BEEF-vdW on rescaled rev-vdW-DF2 geometries gives substitutional W on the Ti site 4.5 Å below the Si-terminated C49-TiSi2(021) surface (axis setting a < c < b) (remark: the same calculation in rev-vdW-DF2 missed its lab check on pure metals; the real surface would probably be partly covered by its own adatoms) a substitutional formation energy E_form (W supplied by solid tungsten, Ti removed to solid titanium) of 1.47 eV.
RPBE on rescaled rev-vdW-DF2 geometries predicts that Ti in place of one N atom 2.1 Å below the TiN(100) surface (Ti relaxes off the site) (remark: the same calculation in rev-vdW-DF2 missed its lab check on pure metals; metastable, as a structure with a displaced host atom lies over 1 eV lower) has a Ti-for-N substitution energy vs. solid Ti (Ti source) and NH3(g) less 3/2 H2 (N sink) of 8.41 eV.
RPBE on r2SCAN geometries predicts that Pt_Hf in a-Hf41Si11N48 (arithmetic mean over sites) (remark: not checked against measurements; a learned potential made the glass) has a site-substitution energy against elemental bulk Pt and Hf of 2.43 eV.
RPBE on rescaled rev-vdW-DF2 geometries gives Ni/Si-terminated NiSi(010) with one Si atom in the outermost plane replaced by Ga (lattice parameters b < a < c) (remark: the same calculation in rev-vdW-DF2 missed its lab check on pure metals) a ΔE for host + GaH3(g) → host with Ga in place of one Si + 3/2 H2(g) + Si(s) of -1.37 eV and an E_segr from a like site at 5.0 Å depth to this site (negative if exothermic) of -0.53 eV.
BEEF-vdW on rescaled rev-vdW-DF2 geometries predicts that the Mg_Ru defect 4.4 Å below the Ru(10-11) surface (remark: the same calculation in rev-vdW-DF2 missed its lab check on pure metals) has a substitutional formation energy E_form (Mg supplied by solid magnesium, Ru removed to solid ruthenium) of 0.54 eV.
r²SCAN predicts that Nb on Ta's site in amorphous Ta4N (mean over sites) (remark: not checked against measurements; a learned potential made the glass) has a site-substitution energy against elemental bulk Nb and Ta of -0.01 eV.
PBEsol on r2SCAN geometries predicts that Hf_W in a-Ta40W35Si25 (arithmetic mean over sites) (remark: not checked against measurements; a learned potential made the glass; only 2 sites gave a value) has a site-substitution energy against elemental bulk Hf and W of -0.19 eV.
RPBE on rescaled rev-vdW-DF2 geometries predicts that Mg in place of one Ni atom 4.0 Å below the ferromagnetic Ni(111) surface (remark: the same calculation in rev-vdW-DF2 missed its lab check on pure metals) has a Mg-on-Ni substitutional formation energy E_form with chemical potentials from the elemental solids (Ni ferromagnetic) of -0.08 eV.
r2SCAN+rVV10 on rescaled rev-vdW-DF2 geometries gives the Rh_Mo defect 1.4 Å below the Mo(100) surface (remark: the same calculation in rev-vdW-DF2 missed its lab check on pure metals) a substitutional formation energy E_form (Rh supplied by solid rhodium, Mo removed to solid molybdenum) of 0.58 eV and an E_segr from a like site at 4.6 Å depth to this site (negative if exothermic) of 0.18 eV.
rev-vdW-DF2 gives Rh substituting for one Ti atom at a depth of 0.2 Å in Si/Ti-terminated Ti5Si3(0001) (remark: this method missed its lab check on pure metals) a substitutional formation energy E_form (Rh supplied by solid rhodium, Ti removed to solid titanium) of -0.59 eV and an E_segr from a like site at 5.1 Å depth to this site (negative if exothermic) of -0.98 eV.
BEEF-vdW on rescaled rev-vdW-DF2 geometries predicts that hexagonal MoSi2(10-11), Si-terminated, with one Si at 0.6 Å depth replaced by Rh (remark: the same calculation in rev-vdW-DF2 missed its lab check on pure metals) has a substitutional formation energy E_form (Rh supplied by solid rhodium, Si removed to solid silicon) of 0.50 eV and an E_segr from a like site at 4.5 Å depth to this site (negative if exothermic) of -0.97 eV.
BEEF-vdW on rescaled rev-vdW-DF2 geometries predicts that one Ge atom filling a single Co vacancy 1.9 Å beneath the Co/Si-terminated (110) facet of CoSi2 (remark: the same calculation in rev-vdW-DF2 missed its lab check on pure metals; metastable, as a structure with a displaced host atom lies lower) has a Ge-on-Co substitutional formation energy E_form with chemical potentials from the elemental solids (Co ferromagnetic) of 2.33 eV and an E_segr from a like site at 3.8 Å depth to this site (negative if exothermic) of -0.15 eV.
RPBE on r2SCAN geometries predicts that Li on Ta's site in amorphous Cu50Ta50 (mean over sites) (remark: not checked against measurements; a learned potential made the glass; only 2 sites gave a value) has a site-substitution energy against elemental bulk Li and Ta of 0.85 eV.
RPBE on rescaled rev-vdW-DF2 geometries predicts that Sc in place of one Nb atom 4.6 Å below the Nb(110) surface (remark: the same calculation in rev-vdW-DF2 missed its lab check on pure metals) has a substitutional formation energy E_form (Sc supplied by solid scandium, Nb removed to solid niobium) of 0.66 eV.
PBEsol on r2SCAN geometries predicts that P on Ru's site in amorphous Ru72B28 (mean over sites) (remark: not checked against measurements; a learned potential made the glass) has a site-substitution energy against elemental bulk P and Ru of -0.52 eV.
RPBE on r2SCAN geometries gives V on Ru's site in amorphous Ru37Ta37N26 (mean over sites) (remark: not checked against measurements; a learned potential made the glass; only 2 sites gave a value) a site-substitution energy against elemental bulk V and Ru of -0.13 eV.
rev-vdW-DF2 gives Zr substituting for one Cu atom in the first layer of the Cu(110) surface (remark: this method missed its lab check on pure metals) a substitutional formation energy E_form (Zr supplied by solid zirconium, Cu removed to solid copper) of 0.35 eV and an E_segr from a like site at 3.7 Å depth to this site (negative if exothermic) of -0.09 eV.
PBEsol on r2SCAN geometries predicts that In_Mo in a-Mo2C (arithmetic mean over sites) (remark: not checked against measurements; a learned potential made the glass) has a site-substitution energy against elemental bulk In and Mo of 1.58 eV.
RPBE on rescaled rev-vdW-DF2 geometries gives Sc in place of one Zr atom 4.3 Å below the Si-terminated ZrSi2(021) surface (axes c < a < b) (remark: the same calculation in rev-vdW-DF2 missed its lab check on pure metals) a substitutional formation energy E_form (Sc supplied by solid scandium, Zr removed to solid zirconium) of 0.47 eV and an E_segr from a like site at 4.6 Å depth to this site (negative if exothermic) of 0.05 eV.
r2SCAN+rVV10 on rescaled rev-vdW-DF2 geometries predicts that one Hf atom filling a single Si vacancy 5.0 Å beneath the Si/Ti-terminated (210) facet of TiSi (in the b < c < a setting) (remark: the same calculation in rev-vdW-DF2 missed its lab check on pure metals) has a substitutional formation energy E_form (Hf supplied by solid hafnium, Si removed to solid silicon) of 3.70 eV.
RPBE on r2SCAN geometries gives Li_Ta in a-Ru37Ta37N26 (arithmetic mean over sites) (remark: not checked against measurements; a learned potential made the glass; only 2 sites gave a value) a site-substitution energy against elemental bulk Li and Ta of 1.04 eV.
r²SCAN predicts that V substituting for Cu in amorphous Cu50Zr50 (arithmetic mean over sites) (remark: not checked against measurements; a learned potential made the glass) has a site-substitution energy against elemental bulk V and Cu of 0.83 eV.
RPBE on r2SCAN geometries predicts that Sn on Pd's site in amorphous Pd80Si20 (mean over sites) (remark: not checked against measurements; a learned potential made the glass) has a site-substitution energy against elemental bulk Sn and Pd of -0.05 eV.
r²SCAN gives Sb_Hf in a-Hf41Si11N48 (arithmetic mean over sites) (remark: not checked against measurements; a learned potential made the glass) a site-substitution energy against elemental bulk Sb and Hf of 4.01 eV.